PET-OMat-S (machine-learned potential) gives tetragonal Y-Cu-Al compound Y5Cu4Al in P4/mmm, no. 123 a shear modulus (Hill average) of 32.06 GPa, a Young's modulus (Hill average) of 82.98 GPa, an elastic constant C11 of 101.5 GPa, an elastic constant C12 of 48.55 GPa, an elastic constant C13 of 52.83 GPa and an elastic constant C33 of 93.08 GPa.
PET-OMat-S (machine-learned potential) gives orthorhombic cobalt platinum nickel silicide Co2PtNiSi4 in Amm2, no. 38 a shear modulus (Hill average) of 71.51 GPa, a Young's modulus (Hill average) of 190.5 GPa, a Poisson's ratio (Hill average) of 0.332, a longitudinal speed of sound in a polycrystal of 5.892 km/s, a transverse speed of sound in a polycrystal of 2.955 km/s and an elastic Debye temperature of 427.9 K.
PET-OMat-S (machine-learned potential) gives monoclinic Sn3STe2 in C2/m, no. 12 (on the lattice of Ge3STe2) a shear modulus (Hill average) of 25.26 GPa, a Young's modulus (Hill average) of 67.86 GPa, a Poisson's ratio (Hill average) of 0.344, a longitudinal speed of sound in a polycrystal of 3.947 km/s, a transverse speed of sound in a polycrystal of 1.927 km/s and an elastic Debye temperature of 217.0 K.
PET-MAD-S 1.6 (machine-learned potential) gives cubic zinc polonide (ZnPo) in F-43m, no. 216 a shear modulus (Hill average) of 18.08 GPa, a Young's modulus (Hill average) of 47.38 GPa, an elastic constant C11 of 56.78 GPa, an elastic constant C12 of 33.94 GPa, an elastic constant C44 of 24.61 GPa and a Poisson's ratio (Hill average) of 0.310.
r2SCAN+D3(BJ) predicts that cubic Rn in Fm-3m, no. 225 (started as R-3m) has a shear modulus (Hill average) of 1.96 GPa, a Young's modulus (Hill average) of 4.90 GPa, an elastic constant C11 of 4.80 GPa, an elastic constant C12 of 2.50 GPa and an elastic constant C44 of 2.80 GPa.
MACE-MPA-0 (machine-learned potential) gives rhombohedral chromium titanium hafnium nitride CrTi2HfN4 in R3m, no. 160 a shear modulus (Hill average) of 128.4 GPa, a Young's modulus (Hill average) of 328.6 GPa, an elastic constant C11 of 419.5 GPa, an elastic constant C12 of 167.3 GPa, an elastic constant C13 of 166.0 GPa and an elastic constant C33 of 396.2 GPa.
PET-OMAD-S (machine-learned potential) gives rhombohedral Nb-Mo compound NbMo in R-3m, no. 166 a shear modulus (Hill average) of 42.38 GPa, a Young's modulus (Hill average) of 118.7 GPa, an energy relative to the Imm2 structure of 373.5 meV/atom, a Poisson's ratio (Hill average) of 0.401, a longitudinal speed of sound in a polycrystal of 5.234 km/s and a transverse speed of sound in a polycrystal of 2.132 km/s.
DFT (LDA) predicts that orthorhombic Pb2HgSSe2 in Cmc2_1, no. 36 has a shear modulus (Hill average) of 23.03 GPa, a Young's modulus (Hill average) of 59.22 GPa, a Poisson's ratio (Hill average) of 0.286, a longitudinal speed of sound in a polycrystal of 2.996 km/s, a transverse speed of sound in a polycrystal of 1.641 km/s and an elastic Debye temperature of 183.8 K.
PET-OMAD-S (machine-learned potential) gives trigonal strontium magnesium telluride Sr2MgTe3 in P-3m1, no. 164 a shear modulus (Hill average) of 22.79 GPa, a Young's modulus (Hill average) of 57.29 GPa, an elastic constant C11 of 65.33 GPa, an elastic constant C12 of 24.71 GPa, an elastic constant C13 of 26.42 GPa and an elastic constant C33 of 67.62 GPa.
PET-OMat-S (machine-learned potential) predicts that triclinic InGa3SbAs3 in P1, no. 1 has a shear modulus (Hill average) of 30.74 GPa, a Young's modulus (Hill average) of 77.02 GPa, a Poisson's ratio (Hill average) of 0.253, a Vickers hardness (empirical estimate) of 4.642 GPa, a longitudinal speed of sound in a polycrystal of 4.226 km/s and a transverse speed of sound in a polycrystal of 2.431 km/s.
PET-OMat-S (machine-learned potential) gives cubic molybdenum cobalt nickel silicide Mo2CoNiSi2 in F-43m, no. 216 a shear modulus (Hill average) of 40.44 GPa, a Young's modulus (Hill average) of 112.7 GPa, an elastic constant C11 of 232.2 GPa, an elastic constant C12 of 148.8 GPa, an elastic constant C44 of 39.61 GPa and a Poisson's ratio (Hill average) of 0.394.
PET-MAD-S 1.6 (machine-learned potential) predicts that rhombohedral Ca-La-Ir-Rh compound CaLaIr3Rh in R-3m, no. 166 has a shear modulus (Hill average) of 51.95 GPa, a Young's modulus (Hill average) of 140.2 GPa, an elastic constant C11 of 233.2 GPa, an elastic constant C12 of 138.7 GPa, an elastic constant C13 of 101.1 GPa and an elastic constant C33 of 250.5 GPa.